TiSi2(001) (Strukturbericht C54, clean surface), surface Ti atom (bonded to 8 Si, and to Cl of the adsorbate; level with the adsorbate-free surface's top heavy atom; one of 3 alike) beside intact adsorbed Si2Cl6, adsorption density 0.64 nm⁻² / r2SCAN on r2SCAN+rVV10 geometries (remark: the thin slab distorts; the surface is metastable, as it has a lower form; partly dissociated, with a bond stretched by over 18%; at best metastable, as a reacted form is lower; a bond of the surface opens) / Bader effective charge of titanium in the ground state 1.28 e / q_Bader(Ti) with the core hole (hole charge included) 0.88 e / initial-state Ti 2p3/2 CLS range over like atoms (max − min) 0.08 eV
surface-hydroxylated anatase TiO2(001) (4.7 OH_t/nm²), surface Ti atom (bonded to 6 O; 1.5 Å below the adsorbate-free surface's top heavy atom) beside the adsorbed product of the step O-H* + TiCl4 → O-TiCl3* + HCl, adsorption density 0.78 nm⁻² / r2SCAN on r2SCAN+rVV10 geometries (remark: the real surface's full reconstruction is left out; the product may have lower forms; less sure, as electrons probably drifted into a level that the hole pulls down) / q_Bader(Ti) with the core hole (hole charge included) 2.10 e
W2N (I4_1/amd, No. 141), interstitial titanium diffusion / r²SCAN / q_Bader(Ti) at the transition state 1.16 e / Ti magnetic moment at the saddle point 0.0 μ_B / relaxation volume at the saddle point 23.1 Å3 / minimum Ti-N distance at the transition state 2.13 Å / minimum Ti-W distance at the transition state 2.29 Å
Ge (Fd-3m, No. 227), titanium replacing germanium at the intrinsic stacking fault on the (111) plane, net charge 0 e / r2SCAN (VASP) / Q_Bader(Ti), site nearest the fault plane 1.3 e / distance from Ti on the site closest to the fault plane to its nearest Ge neighbor 2.518 Å / off-center displacement of Ti at the site closest to the fault plane 0.01 Å / Bader charge of Ti far from the fault 1.3 e / shortest Ti–Ge bond length far from the fault 2.522 Å / off-site shift Δr(Ti) at a site remote from the fault 0.00 Å
gaseous tetramethoxotitanium (Ti(OMe)4), Ti atom (bonded to 4 O), single molecule in vacuum / r2SCAN on r2SCAN+rVV10 geometries / Bader effective charge of titanium in the ground state 2.23 e / q_Bader(Ti) with the core hole (hole charge included) 2.02 e
clean (100) surface of TiN, surface Ti atom (bonded to H and 5 N; 0.1 Å above the adsorbate-free surface's top heavy atom) beside reacted HF (split into F (on Ti) and H (on Ti)), adsorption density 0.86 nm⁻² / r2SCAN on r2SCAN+rVV10 geometries (remark: other products may be lower) / Bader effective charge of titanium in the ground state 1.89 e / q_Bader(Ti) with the core hole (hole charge included) 1.50 e
Ti substituting for Ru in amorphous Ru70Ta30, arithmetic mean over sites / r²SCAN (remark: a learned potential made the glass) / net atomic charge of Ti from Bader analysis 1.29 e / QTAIM atomic volume of Ti 9.3 Å3 / Ti magnetic moment 0.0 μ_B / dNN of Ti 2.45 Å
amorphous HfO2 between TiN(001) electrodes with 5.2 more O per nm², Ti atom (bonded to 5 N at 1.96 to 2.13 Å and 1 O at 2.24 Å; bonded to the added O; 2.0 Å into the electrode from the electrode's outer plane) at O on N's site (4.3 Å into the electrode from the electrode's outer plane) in a stack / r²SCAN (remark: one small model of the interface; the stack has a lower, rebuilt form) / Bader atomic charge QB(Ti) in the electronic ground state 1.94 e
amorphous InGaZnO4 bearing 6.9 OH groups per square nanometer, Ti atom (in C6H18N3Ti; bonded to 3 N, and to 2 O of the surface) of the adsorbed product of the step O-H* + Ti(NMe2)4 → O-Ti(NMe2)3* + HNMe2, adsorption density 0.86 nm⁻² / r2SCAN on r2SCAN+rVV10 geometries (remark: one small patch, and a learned potential made the glass; the surface is metastable, as it has a lower form; the product may have lower forms) / Bader effective charge of titanium in the ground state 2.13 e / q_Bader(Ti) with the core hole (hole charge included) 1.87 e / gain in QTAIM electron population of the adsorbate due to the core hole (exaggerates the charge transfer) 0.43
RuAl (Pm-3m, No. 221), titanium atom occupying an aluminum lattice site (Ti_Al) / r²SCAN / q_Bader(Ti) 1.49 e / local magnetic moment on Ti 0.0 μ_B / relaxation volume 2.3 Å3 / shortest Ti-Ru interatomic distance 2.60 Å / shortest Ti-Al interatomic distance 2.98 Å
single interstitial Ti atom in a-TaC, relaxed from the largest voids, site-averaged / r²SCAN (remark: a learned potential made the glass) / Bader charge of Ti at rest 1.48 e / Bader volume of Ti at its equilibrium site 9.5 Å3 / Ti magmom, relaxed site 0.0 μ_B / separation of the titanium atom from its closest neighbor in the relaxed state 2.07 Å
single interstitial Ti atom in a-Ta4N5, relaxed from the largest voids, site-averaged / r²SCAN (remark: a learned potential made the glass) / QTAIM charge of Ti at the saddle point of the hop with the smallest migration barrier 1.70 e / V_Bader(Ti) at the lowest-barrier saddle point 9.5 Å3 / atomic magnetic moment of Ti at the saddle of the minimum-barrier hop 0.1 μ_B / closest-atom distance from Ti at the transition state of the lowest-barrier diffusion hop 1.89 Å
one Ti atom on free-standing pristine graphene, at 4% biaxial tension, where it lands / r2SCAN+rVV10 / net atomic charge of Ti from Bader analysis 1.24 e / nearest-neighbor Ti–C distance 2.28 Å
amorphous Al2O3 with 7.2 F per nm², Ti atom (bonded to 4 Cl, and to O of the surface) of intact adsorbed TiCl4, coverage 0.90 per nm² / r2SCAN on r2SCAN+rVV10 geometries (remark: one small patch, and a learned potential made the glass; the surface is metastable, as it has a lower form; partly dissociated, with a bond stretched by over 18%; a bond of the surface opens) / Bader effective charge of titanium in the ground state 2.08 e
single Ti adatom on suspended single-layer 1H-MoS2 containing one S vacancy in its upper face, at 6% biaxial tension, relaxed adsorption geometry, approach from above / r2SCAN+rVV10 / net atomic charge of Ti from Bader analysis 1.30 e / atomic moment of titanium by Hirshfeld analysis 0.07 μ_B / total spin moment of the cell 2 μ_B / nearest-neighbor Ti–S distance 2.48 Å / nearest-neighbor Ti–Mo distance 2.57 Å
Re (P6_3/mmc, No. 194), titanium diffusing by the vacancy mechanism, occupying the Re lattice site, associated with a missing Re atom / r²SCAN / q_Bader(Ti) at the transition state 1.35 e / Ti magnetic moment at the saddle point 0.0 μ_B / relaxation volume at the saddle point -1.9 Å3 / minimum Ti-Re distance at the transition state 2.56 Å
WSi2 (I4/mmm, No. 139), Ti substituting for W at the (110) stacking fault, R = 1/4[1-11] / r²SCAN / Q_Bader(Ti), site nearest the fault plane 1.18 e / shortest interatomic distance from Ti at the site adjacent to the fault plane (closest site) 2.553 Å / Bader charge of Ti far from the fault 1.17 e / dNN(Ti) far from the fault 2.578 Å / relaxation volume at a bulk-like site far from the fault plane 1.1 Å3
Si (Fd-3m, No. 227), cleavage along a (111) plane doped with Ti at Si sites, 1 Ti per 4 primitive in-plane unit cells (planar density 1.95 × 10¹⁴ cm⁻²), electrically neutral cell, fracture plane between layers 2.36 Å apart, Ti inside the crystal before fracture / r²SCAN / q_Bader(Ti) 1.25 e / shortest Ti-Si interatomic distance 2.492 Å / length increase ΔL perpendicular to the sheet 0.12 Å
bare Mo(110), Ti atom (in Cl3Ti; bonded to 3 Cl, and to 3 Mo of the surface) of the adsorbed product of the step TiCl4 → TiCl3* + Cl*, coverage 0.89 per nm² / r2SCAN on r2SCAN+rVV10 geometries (remark: the product may have lower forms) / Bader effective charge of titanium in the ground state 1.30 e / q_Bader(Ti) with the core hole (hole charge included) 0.95 e / gain in QTAIM electron population of the adsorbate due to the core hole (exaggerates the charge transfer) 1.27
GaSb (F-43m, No. 216), titanium replacing gallium at the intrinsic stacking fault on the (111) plane, net charge +1 e / r²SCAN / Q_Bader(Ti), site nearest the fault plane 1.35 e / shortest interatomic distance from Ti at the site adjacent to the fault plane (closest site) 2.691 Å / Bader charge of Ti far from the fault 1.35 e / dNN(Ti) far from the fault 2.692 Å
CuAl2 (I4/mcm), Ti on Cu's site / r²SCAN / q_Bader(Ti) 0.60 e / local magnetic moment on Ti 0.0 μ_B / relaxation volume 11.7 Å3 / shortest Ti-Cu interatomic distance 2.43 Å / shortest Ti-Al interatomic distance 2.65 Å
bare (0001)-oriented titanium surface, surface Ti atom (bonded to 9 Ti; level with the surface's top heavy atom; one of 16 alike) / r2SCAN on r2SCAN+rVV10 geometries / Bader effective charge of titanium in the ground state -0.17 e / q_Bader(Ti) with the core hole (hole charge included) -0.77 e
bare (111)-oriented copper surface, Ti atom (in C6H18N3Ti; bonded to 3 N, and to 3 Cu of the surface) of the adsorbed product of the step Ti(NMe2)4 → Ti(NMe2)3* + NMe2*, adsorption density 1.14 nm⁻² / r2SCAN on r2SCAN+rVV10 geometries (remark: the product may have lower forms) / Bader effective charge of titanium in the ground state 1.88 e / q_Bader(Ti) with the core hole (hole charge included) 1.50 e / gain in QTAIM electron population of the adsorbate due to the core hole (exaggerates the charge transfer) 1.05
Al3Sc (Pm-3m, No. 221), Ti replacing Sc at an intrinsic superlattice stacking fault with (111) fault plane, R = 1/3[-1-12] / r²SCAN / Q_Bader(Ti), site nearest the fault plane 0.96 e / shortest interatomic distance from Ti at the site adjacent to the fault plane (closest site) 2.82 Å / Bader charge of Ti far from the fault 0.94 e / dNN(Ti) far from the fault 2.85 Å / relaxation volume at a bulk-like site far from the fault plane -7.0 Å3